Ca2 In2 Zn15 [R3̄m] by r²SCAN => CIELAB lightness L* 88, CIELAB red-green coordinate a* 0.00, color parameter b* -1, C*_ab 1
Sr2CaAl2Sb4 [C2/m] by r2SCAN+rVV10 => CIELAB lightness L* 69, CIELAB red-green coordinate a* 1, color parameter b* -3, C*_ab 3
La4 Mg1 Y3 [P4/mmm] by r²SCAN => CIELAB lightness L* 81, CIELAB red-green coordinate a* 1, color parameter b* -1, C*_ab 1
Al3 Zn1 [Cmmm] by r²SCAN => CIELAB lightness L* 94, CIELAB red-green coordinate a* -1, color parameter b* -1, C*_ab 2
In1 Nb2 Ta1 [Cmmm] by r²SCAN => CIELAB lightness L* 78, CIELAB red-green coordinate a* 1, color parameter b* -1, C*_ab 2
Mg1 O6 Os1 Pb1 [P312] by r²SCAN => CIELAB lightness L* 62, CIELAB red-green coordinate a* -3, color parameter b* -12, C*_ab 12
In3 Mg3 Sn1 [P6₃/m] by r²SCAN => CIELAB lightness L* 96, CIELAB red-green coordinate a* 0.00, color parameter b* 0.00, C*_ab 0.00
Ag1 Eu1 Sb1 [P6₃/mmc] by r2SCAN+rVV10 => CIELAB lightness L* 76, CIELAB red-green coordinate a* -4, color parameter b* -2, C*_ab 5
L12 YAl₃ by r²SCAN => CIELAB lightness L* 83, CIELAB red-green coordinate a* -2, color parameter b* -4, C*_ab 4
Ca9 N2 Sb3 [P3̄m1] by r2SCAN+rVV10 => CIELAB lightness L* 52, CIELAB red-green coordinate a* 5, color parameter b* -19, C*_ab 19
Fe1 O6 Sr2 Tc1 [I4/m] by r2SCAN+U => CIELAB lightness L* 45, CIELAB red-green coordinate a* 1, color parameter b* -9, C*_ab 9
Cu1 Ni1 Sc1 Y1 [Amm2] by r²SCAN => CIELAB lightness L* 78, CIELAB red-green coordinate a* 1, color parameter b* 5, C*_ab 5